[DFT-LDA] damiaoite (PtIn2), substitutional Pb on the In site (PbIn), 1 out of 16 (remark: doubtful: it includes the strain energy of another functional's geometry): substitution energy = 0.60 eV
[GGA-PBEsol] MnAg6Pt2 (space group Immm): N(E) within ~0.4 eV of EF = 0.308 states/eV per atom, spin polarisation of the electronic states near the Fermi level = -4.84 %, highest spin magnetic moment among all atomic sites = 3.984 μ_B, excess enthalpy over a mechanical mixture of I4/mmm MnPt8 and I4/mmm MnAg8 = 5.767 meV per atom
[GGA-PBEsol] Pt2AuCu9 (space group P4/mmm), neutral antisite Pt on the Cu sublattice (PtCu) (site 4 of 4), 48-atom supercell, referenced to the pure elements: formation energy = 0.11 eV
[HSE12s] NiCu5 (space group P-3m1), (11-20) surface, 7.5 Å film: magnetic moment = 0.17 μB per atom
[r2SCAN meta-GGA] BaNb4O6 (space group P4/mmm), H substituting for O (6-fold site), 1 in 24: a-axis lattice constant = 4.201 Å, cell length c = 8.173 Å, avg. dopant–NN distance (2 neighbors) = 2.094 Å, change in average atomic volume = -0.085 %
[optB88-vdW] SrAuP (100) surface (space group Immm), film thickness 6.4 Å: calculated bandgap = 0.00 eV
[r2SCAN meta-GGA] L12 TiPd3 (311) surface, film thickness 7.0 Å: mean nearest-neighbour distance = 2.533 Å, film thickness (nucleus to nucleus) = 5.674 Å, minimum interatomic distance = 2.432 Å
[r2SCAN+SOC] ordered Sn0.4Ge0.6 (space group Cm), substitutional Bi on the Sn site (BiSn) (site 1 of 4), 1 out of 12: N(E) within ~0.4 eV of EF = 0.157 states/eV per atom
[GGA-PBEsol] YCuF6 (space group R-3): highest spin magnetic moment among all atomic sites = 1.158 μ_B
[r2SCAN+rVV10] In4BSb5 (space group Cm): N(E) within ~0.4 eV of EF = 0.059 states/eV per atom
[GGA-PBEsol] Pd3B2 (space group R-3c): volume per atom = 11.7 Å³/atom
[r2SCAN meta-GGA] Sr2Au3Bi (space group Fmmm): a-axis lattice constant = 8.231 Å, unit-cell parameter b = 9.706 Å, cell length c = 16.70 Å
[r2SCAN+D3(BJ)-ATM] Mg2SeI2, two-dimensional crystal: ionization potential = 6.45 eV
[GGA-PBEsol] Mn3Co (space group Pm-3m), substitutional Cu on the Co site (CuCo), 1 out of 8 (remark: doubtful): substitution energy = 0.82 eV
[vdW-DF2] layered perovskite Sr2RuO4, substitutional Na on the Sr site (NaSr), 1 out of 10 (remark: doubtful: it includes the strain energy of another functional's geometry): substitution energy = 3.27 eV
[SCAN] Hf3ZrC2Te2 (space group P3m1), neutral interstitial N atom (N_i), 32-atom supercell: N(E) within ~0.4 eV of EF = 0.249 states/eV per atom
[r2SCAN meta-GGA] Fe2Pt (space group Fd-3m), neutral vacancy on the Fe sublattice (VFe), 24-atom supercell: avg. 1NN radial relaxation around the defect (+ outward, − inward) = -0.162 Å, largest host-atom relaxation distance = 0.190 Å
[revTPSS] CaAl2O4 (space group P21/m), (010) surface, 9.4 Å film: ionization potential = 5.34 eV
[r2SCAN+SOC] Sc6SiS5 (space group C2/m), substitutional Ge on the Si site (GeSi), 1 out of 4: N(E) within ~0.4 eV of EF = 0.431 states/eV per atom
[MACE-MPA-0 (machine-learned potential)] inverse Heusler Fe2CoGe (110) surface, film thickness 4.0 Å: surface formation energy = 1.74 J/m^2
[GGA-PBEsol] Sc2SnO2 (100) surface (space group I4/mmm), film thickness 3.6 Å: mean nearest-neighbour distance = 2.205 Å, film thickness (nucleus to nucleus) = 2.737 Å, minimum interatomic distance = 1.981 Å
[rev-vdW-DF2] Ca3LaPd4 (space group P4/mmm), Mg substituting for Ca (next to 6 Ca and 8 Pd), 1 in 12 (remark: doubtful: it includes the strain energy of another functional's geometry): substitution energy = 0.49 eV
[HSE06 hybrid DFT] CsAu2P (space group Cmcm), (010) surface, 14.4 Å film: surface formation energy = 0.15 J/m^2
[r2SCAN meta-GGA] CoPbO6At (space group P312): volume per atom = 14.0 Å³/atom
[DFT-LDA] Y2Sb, (001)-oriented film, thickness ≈ 8 Å, Sc substituted for the outermost Y: N(E) within ~0.2 eV of EF = 1.025 states/eV per atom
[r2SCAN meta-GGA] ordered Sn0.5Ge0.5Te, two-dimensional crystal (remark: doubtful): E_vac − E_CBM = 3.17 eV
[r2SCAN+SOC] LaFeAl4 (space group Pmma), substitutional Pb on the Al site (PbAl) (next to 6 Al, 2 Fe and 4 La), 1 out of 16: N(E) within ~0.4 eV of EF = 0.470 states/eV per atom
[GGA-PBEsol] FrNaH2 (100) surface (space group P4/nmm), film thickness 4.5 Å: ionization potential = 3.81 eV
[r2SCAN meta-GGA] USb (space group Pm-3m), (110) surface, 15.6 Å film: N(E) within ~0.2 eV of EF = 0.617 states/eV per atom, spin polarisation of the electronic states near the Fermi level = 66.81 %, highest spin magnetic moment among all atomic sites = 2.878 μ_B
[GGA-PBEsol] VNi6Si (space group P4/mmm), Pt substituting for Ni (next to 8 Ni and 4 Si), 8.33% Pt (remark: doubtful: the average over energy may be far from the value at the Fermi level itself, and can even change the other way): N(E) within ~0.4 eV of EF = 0.848 states/eV per atom
[r2SCAN meta-GGA] CoNi5 (11-20) surface (space group P-6m2), film thickness 3.7 Å: N(E) within ~0.2 eV of EF = 1.008 states/eV per atom, spin polarisation of the electronic states near the Fermi level = -70.63 %, highest spin magnetic moment among all atomic sites = 2.181 μ_B
[OFR2] WRuB4 (space group P-6m2): N(E) within ~0.2 eV of EF = 0.323 states/eV per atom